Simulation summary

monoclinic (P21/c) HfO2, clamped to the polar phase's (011) plane at 0% biaxial strain, in its own lowest orientation
functional: HSE06 on r2SCAN+rVV10 geometries
remark: not checked against measurements
calculated bandgap energy: 6.01 eV

bare RuAl(110) surface, surface Ru atom (bonded to 6 Al and 4 Ru, and to C of the adsorbate; 0.1 Å above the adsorbate-free surface's top heavy atom) beside reacted GaMe3 (split into CH3Ga (on Ru), CH3 (on Ru) and CH3 (on Al and Ru)), areal coverage of 1.00 per square nanometer
functional: RPBE ΔSCF on r2SCAN+rVV10 geometries
remark: its lab check passed, but had no case like this; other products may be lower
ruthenium 3d5/2 core-electron binding energy shift (ΔCEBE) from the same level in the substrate: 0.11 eV

gas-phase dissociation Ru(Me-amd)2(CO)2 → Ru(Me-amd)2(CO) + CO, Me-amd: N,N'-dimethylacetamidinato
functional: PBE0-D3(BJ)//ωB97X-D3(BJ)
remark: not checked against measurements
bond dissociation energy at 0 K: 1.89 eV

non-crystalline SiO2 carrying 4.1 OH per nm² of surface, O atom (in C4H11O3Si; bonded to H and Si; donating an H bond to O) of the adsorbed product of the step O-Si(OEt)3* + H2O → O-Si(OH)(OEt)2* + EtOH (earlier: Si(OEt)4 binds at O-H and loses OEt as EtOH), areal coverage of 0.69 per square nanometer
functional: r2SCAN ΔSCF on r2SCAN+rVV10 geometries
remark: its lab check passed, but had no case like this; one small patch, and a learned potential made the glass; the surface is metastable, as it has a lower form; the product may have lower forms
O 1s core-electron binding energy (CEBE) from the adsorbate-free substrate's vacuum level on a scale anchored to one measured line: 537.98 eV
oxygen 1s core-electron binding energy shift (ΔCEBE) from the same level in the substrate: -0.23 eV
initial-state part of BE(O 1s) − BE(substrate O 1s): -0.69 eV
final-state component of the O 1s CLS (referenced to the substrate line): 0.46 eV

cation-deficient wurtzite ZnO with 6.25% of cation sites vacant to compensate La on 12.5% of cation sites, cell and ions relaxed to zero stress, single Zn39La6O48 SQS cell
functional: r2SCAN+rVV10
remark: the cell is held, and may deform if free
average Born dynamical charge of Zn transverse to the c axis: 2.06 e
mean Born effective charge of zinc parallel to the c axis: 2.11 e
average Born dynamical charge of La transverse to the c axis: 4.03 e
mean Born effective charge of lanthanum parallel to the c axis: 4.13 e
average Born dynamical charge of O transverse to the c axis: -2.18 e
mean Born effective charge of oxygen parallel to the c axis: -2.23 e

the product complex of the gas-phase protolysis Mo(CH2CHCH2)Cp(CO)2 + CH3OH → Mo(CH3O)Cp(CO)2 + CH3CHCH2, singlet
functional: PBE0-D3(BJ)//ωB97X-D3(BJ)
remark: not checked against measurements
H(298 K) − ΣH(free reactants, 298 K): 14.6 kJ/mol

Si at the Σ5 (001) twist grain boundary in bcc Mo, one solute atom per 0.99 nm²
functional: RPBE
remark: only its sign in r2SCAN was checked against measurements
Rice-Wang change in cleavage work per impurity atom (negative when embrittling), impurity left in place on cleavage: -0.31 eV

amorphous Ga-Zn oxide (Ga:Zn = 5:1), Ga atom (bonded to 5 O; 3.98 Å from the defect) at an O vacancy holding one H (charge -1; as H on metal; the missing O was bonded to 3 Ga; nearest metals Ga at 1.5 Å, Ga at 1.7 Å, Ga at 2.1 Å, Ga at 3.2 Å and Ga at 3.4 Å)
functional: r²SCAN
remark: not checked against measurements; a learned potential made the glass; metals trap two of the electrons, and in HSE06 such forms are almost never as stable as charge +1; without the cell's charged background, about 0.2 eV higher per unit of positive charge; with the core hole its sign may differ
ΔEB(Ga 1s, initial state) with respect to the pristine-film Ga average: -0.21 eV
initial-state contribution to the Ga 1s binding energy shift, referenced to the same atom with no defect present: -0.30 eV

polar orthorhombic (Pca21) HfO2 with La on 6.25% of the cation sites and compensating vacancies on 1.56% of the O sites, (111) film at +1% biaxial strain, one quasi-random Hf30La2O63 cell, single domain, axis 1 the long one and 3 along the polarization as counted from fluorite
functional: r2SCAN+rVV10
remark: not checked against measurements
elastic stiffness C11: 333 GPa
elastic stiffness C22: 369 GPa
elastic stiffness C33: 371 GPa
elastic stiffness C23: 121 GPa
elastic stiffness C13: 97 GPa
elastic stiffness C12: 124 GPa

4H-SiC, C–Cl complex (C_Si–Cl_C), 4H polytype, charge +1, on the C site with 4 Si at 1.88 to 1.90 Å and the Si site with 4 C at 1.88 to 1.89 Å, atom: Si with 3 C at 1.82 Å and 1 Cl at 2.24 Å, 2.2 Å from the defect
functional: PBEsol ΔSCF on r2SCAN geometries
remark: such values missed their lab check; the frozen core may make Si's shifts 10 to 20% too large; less sure, as charge may have moved towards the hole
Si 2p binding energy shift with respect to the corresponding site in the pristine bulk: 1.14 eV
Si 2p BE shift referenced to the mean over Si sites in the pristine host: 1.16 eV

SiF3N(CH3)2(a) → N(CH3)2(a) + SiF3(a) at the Si-terminated CoSi2(111) surface
functional: RPBE//rev-vdW-DF2
remark: not checked against measurements
reaction energy at infinite separation of the adsorbed species: -0.44 eV

W/Ta(2 ML)/W(110) with the overlayer pseudomorphic, single adatom
functional: RPBE
remark: not checked against measurements; the added element's arrangement is assumed
lowest hopping diffusion barrier: 0.659 eV